Compound, System, Functional, Remark, Result
amorphous InGaZnO4 with a low mass density of 5.53 g cm⁻³, "In atom (bonded to 6 O; 3.38 Å from the defect) at an O vacancy holding two H (charge 0; as two H on metals; the missing O was bonded to 1 In and 2 Ga; nearest metals Ga at 1.6 Å, In at 2.2 Å, Ga at 2.5 Å, Zn at 2.9 Å and Ga at 3.6 Å)", HSE06 on r2SCAN geometries, "such values missed their lab check, which had only other elements; a learned potential made the glass", ¹¹⁵In NQCC (C_Q) -155 MHz
non-crystalline In–Ga–Zn oxide with [In]:[Ga]:[Zn] = 4:1:1, "In atom (bonded to 6 O; 2.90 Å from the defect) at an O vacancy holding one H (charge -1; as H on metal; the missing O was bonded to 2 In and 1 Ga; nearest metals In at 1.7 Å, In at 1.8 Å, In at 2.1 Å, In at 3.0 Å and In at 3.6 Å)", LAK on r2SCAN geometries, "such values missed their lab check, which had only other elements; a learned potential made the glass; it may ionize in a larger cell; metals trap two of the electrons, and in HSE06 such forms are almost never as stable as charge +1; the sign means little, as η is near 1", ¹¹⁵In NQCC (C_Q) 136 MHz
amorphous oxide of In and Ga in the atomic ratio 3:1, "In atom (bonded to 5 O; 3.41 Å from the defect) at an O vacancy (charge +2; the missing O was bonded to 1 In and 2 Ga; nearest metals Ga at 2.1 Å, In at 2.3 Å, Ga at 2.8 Å, In at 3.4 Å and Ga at 3.4 Å)", LAK on r2SCAN geometries, "such values missed their lab check, which had only other elements; a learned potential made the glass; includes a lasting rearrangement of the glass", ¹¹⁵In NQCC (C_Q) -142 MHz
non-crystalline In–Ga–Zn oxide with [In]:[Ga]:[Zn] = 2:2:1, "In atom (bonded to 6 O at 2.03 to 2.42 Å), defect-free quenched configuration #8", LAK on r2SCAN geometries, "such values missed their lab check, which had only other elements; a learned potential made the glass", ¹¹⁵In NQCC (C_Q) -317 MHz
non-crystalline In–Ga–Zn oxide with [In]:[Ga]:[Zn] = 3:1:2, "In atom (bonded to 5 O; 2.70 Å from the defect) at interstitial H (charge +1; as a hydroxyl; nearest metals Zn at 2.4 Å, In at 2.7 Å, In at 2.7 Å, In at 2.7 Å and Ga at 3.4 Å)", r2SCAN meta-GGA, "such values missed their lab check, which had only other elements; a learned potential made the glass", ¹¹⁵In NQCC (C_Q) 153 MHz; EFG tensor asymmetry 0.38
non-crystalline In–Ga–Zn oxide with [In]:[Ga]:[Zn] = 2:1:3, "In atom (bonded to 6 O at 2.12 to 2.28 Å), defect-free quenched configuration #1", r2SCAN meta-GGA, "such values missed their lab check, which had only other elements; a learned potential made the glass", ¹¹⁵In NQCC (C_Q) -192 MHz; EFG tensor asymmetry 0.12
In2O3 with an amorphous structure, "In atom (bonded to 5 O; 2.87 Å from the defect) at an O vacancy (charge +2; the missing O was bonded to 3 In; nearest metals In at 2.5 Å, In at 2.9 Å, In at 3.2 Å, In at 3.6 Å and In at 3.8 Å)", LAK on r2SCAN geometries, "such values missed their lab check, which had only other elements; a learned potential made the glass; includes a lasting rearrangement of the glass", ¹¹⁵In NQCC (C_Q) 287 MHz
non-crystalline In–Ga–Zn oxide with [In]:[Ga]:[Zn] = 10:1:1, "In atom (bonded to 5 O; 3.31 Å from the defect) at interstitial H (charge -1; as H on metal; nearest metals In at 1.9 Å, In at 2.2 Å, In at 2.6 Å, In at 3.2 Å and In at 3.3 Å)", r2SCAN meta-GGA, "such values missed their lab check, which had only other elements; a learned potential made the glass; usually not the lowest form at this charge", ¹¹⁵In NQCC (C_Q) -270 MHz; EFG tensor asymmetry 0.74
non-crystalline In–Ga–Zn oxide with [In]:[Ga]:[Zn] = 3:1:1, "In atom (bonded to 5 O; 3.81 Å from the defect) at an O vacancy (charge 0; the missing O was bonded to 2 In and 1 Zn; nearest metals In at 2.0 Å, Zn at 2.1 Å, In at 2.6 Å, In at 2.7 Å and Ga at 3.4 Å)", LAK on r2SCAN geometries, "such values missed their lab check, which had only other elements; a learned potential made the glass; it may ionize in a larger cell; the sign means little, as η is near 1", ¹¹⁵In NQCC (C_Q) 230 MHz
amorphous oxide of In and Zn in the atomic ratio 1:1, "In atom (bonded to 6 O; 2.62 Å from the defect) at interstitial H (charge -1; as a hydroxyl; nearest metals Zn at 2.3 Å, In at 2.5 Å, In at 2.6 Å, In at 2.8 Å and In at 2.8 Å)", LAK on r2SCAN geometries, "such values missed their lab check, which had only other elements; a learned potential made the glass; metals trap two of the electrons, and in HSE06 such forms are almost never as stable as charge +1; includes a lasting rearrangement of the glass", ¹¹⁵In NQCC (C_Q) -193 MHz
non-crystalline In–Ga–Zn oxide with [In]:[Ga]:[Zn] = 2:1:1, "In atom (bonded to 5 O; 2.64 Å from the defect) at an O vacancy (charge +2; the missing O was bonded to 4 In; nearest metals In at 2.1 Å, In at 2.2 Å, In at 2.6 Å, In at 2.9 Å and In at 3.5 Å)", HSE06 on r2SCAN geometries, "such values missed their lab check, which had only other elements; a learned potential made the glass", ¹¹⁵In NQCC (C_Q) -254 MHz
amorphous oxide of In and Zn in the atomic ratio 5:1, "In atom (bonded to 5 O; to 6 O without the defect; 3.72 Å from the defect) at an O vacancy (charge +2; the missing O was bonded to 4 In; nearest metals In at 2.3 Å, In at 2.5 Å, In at 2.6 Å, In at 2.7 Å and Zn at 3.2 Å)", HSE06 on r2SCAN geometries, "such values missed their lab check, which had only other elements; a learned potential made the glass; the sign means little, as η is near 1", ¹¹⁵In NQCC (C_Q) -173 MHz
amorphous In-Ga-Zn oxide (In:Ga:Zn = 4:2:3), "In atom (bonded to 6 O at 2.12 to 2.39 Å), defect-free, quenched sample 4", r2SCAN meta-GGA, "such values missed their lab check, which had only other elements; a learned potential made the glass", ¹¹⁵In NQCC (C_Q) -181 MHz; EFG tensor asymmetry 0.56
non-crystalline In–Ga–Zn oxide with [In]:[Ga]:[Zn] = 3:2:1, "In atom (bonded to 5 O; 3.96 Å from the defect) at an O vacancy (charge +2; the missing O was bonded to 2 In and 1 Ga; nearest metals In at 2.2 Å, Ga at 2.3 Å, In at 2.6 Å, In at 3.0 Å and Ga at 3.4 Å)", r2SCAN meta-GGA, "such values missed their lab check, which had only other elements; a learned potential made the glass", ¹¹⁵In NQCC (C_Q) 231 MHz; EFG tensor asymmetry 0.49
amorphous oxide of In and Ga in the atomic ratio 1:2, "In atom (bonded to 6 O; 2.96 Å from the defect) at interstitial H (charge -1; as H on metal; nearest metals Ga at 1.5 Å, In at 3.0 Å, In at 3.0 Å, Ga at 3.1 Å and Ga at 3.2 Å)", HSE06 on r2SCAN geometries, "such values missed their lab check, which had only other elements; a learned potential made the glass; usually not the lowest form at this charge", ¹¹⁵In NQCC (C_Q) 214 MHz
amorphous oxide of In and Ga in the atomic ratio 1:1, "In atom (bonded to 6 O and 1 H; to 6 O without the defect; 2.30 Å from the defect) at interstitial H (charge -1; as H on metal; nearest metals Ga at 1.7 Å, Ga at 2.2 Å, In at 2.3 Å, In at 2.9 Å and Ga at 3.1 Å)", r2SCAN meta-GGA, "such values missed their lab check, which had only other elements; a learned potential made the glass; usually not the lowest form at this charge; includes a lasting rearrangement of the glass", ¹¹⁵In NQCC (C_Q) -185 MHz; EFG tensor asymmetry 0.37